Calculated properties

Al(CH2CHCH2)Cl2* → AlCl2* + CH2CHCH2* on Al-terminated Ni2Al3(10-11) by r2SCAN+rVV10//rev-vdW-DF2 (remark: the same calculation in rev-vdW-DF2 missed its lab check) → Ea from the adsorbed reactant 0.52 eV, transition-state energy relative to the gas-phase reactant -2.39 eV
bare α-Al2O3(0001), band of the rock of CH3 bonded to Si (mixed with the antisymmetric Si-C stretch of CH3 bonded to Si; the 3rd highest in wavenumber of 4 such; one mode per cell) at the reacting site after the step SiMe3Cl → SiMe3* + Cl*, 1.4 nm² cell by r2SCAN+rVV10 (remark: not checked against measurements; other bonds also changed, which the equation doesn't show; the product may have lower forms) → IR intensity per cell with the field normal to the surface 1.7 km/mol
AlN(0001) slab with three F adatoms per four first-layer Al atoms, C atom (bonded to 3 H and Ga) of intact adsorbed GaMe3, areal coverage of 1.00 per square nanometer by r2SCAN ΔSCF on r2SCAN+rVV10 geometries (remark: its lab check passed, but had no case like this; the slab has an unscreened polarization field; the slab's own field lowers the top's lines by roughly 0.55 eV against the substrate's; at best metastable, as a reacted form is lower; a bond of the surface opens) → EB(C 1s) (adsorbate-free surface E_vac = 0, calibrated to one experimental line) 289.53 eV
ordered Hf0.5Zr0.5O2 [Pc], Y_Hf-Sr_Hf pair, polar orthorhombic phase, Hf and Zr in alternate (001) planes, charge 0, spin 1/2, about C1 symmetry, nucleus: Zr with 7 O at 2.06 to 2.23 Å, 2.13 Å from the atom with the most spin by DD-PBE0 on HSE06 geometries (remark: a lower, rearranged state exists; the isotropic part is numerically unsure by about 3 MHz; the isotropic part lacks core polarization) → ⁹¹Zr isotropic hyperfine coupling constant 11.4 MHz
free-standing (0001) film of 4 cation layers cut from hexagonal (P-3m1) La2O3, Miller indices referred to a 3.9 × 3.9 × 6.1 Å cell, 2×2 surface cell, 1 H2O adsorbed per 53 Å² cell on each surface by HSE06 on r2SCAN+rVV10 geometries (remark: this method missed its lab check; it may have no barrier to the lower form; sensitive to the arrangement of H; only metastable; the k-mesh can miss a band edge) → E_vac − E_VBM(bulk) averaged over both surfaces 5.69 eV
a-GaZnO (Ga:Zn = 1:1), Ga atom (bonded to 4 O; to 5 O without the defect; 1.92 Å from the defect) at an O vacancy (charge +2; the missing O was bonded to 2 Ga and 2 Zn; nearest metals Ga at 1.9 Å, Zn at 2.2 Å, Zn at 2.3 Å, Ga at 3.3 Å and Zn at 3.6 Å) by r²SCAN (remark: not checked against measurements; a learned potential made the glass; includes a lasting rearrangement of the glass; without the cell's charged background, about 0.2 eV higher per unit of positive charge; with the core hole its sign may differ) → Ga 1s binding energy shift in the initial-state approximation, relative to the Ga mean in the pristine film 0.59 eV, Ga 1s binding energy shift in the initial-state approximation, relative to the same atom without the defect 0.51 eV
Zn on Hf's site near the interface of amorphous HfO2 on amorphous InGaZn4O7, 5.9 Å into the amorphous HfO2 from interface 1, at a site bonded to 6 O by r²SCAN (remark: one site in one model; shallow levels aren't counted; includes a wider rearrangement of the stack) → preferred charge state for a Fermi level at the valence band top of amorphous InGaZn4O7 0.00 e, q at EF = E_CBM of amorphous InGaZn4O7 -2 e
dissociation of adsorbed CHNH into CNH* and H* on Al-terminated NiAl(100) by harmonic transition-state theory on optB88-vdW//rev-vdW-DF2 (remark: the same calculation in rev-vdW-DF2 missed its lab check on barriers) → lg(k_fwd/s⁻¹) at 200 °C -4.5, lg(k_fwd/s⁻¹) at 300 °C -1.3, lg(k_fwd/s⁻¹) at 400 °C 0.9, log₁₀(k_−1/s⁻¹), reverse step, per site with θ = 1 for each reacting adsorbate, T = 300 °C 1.9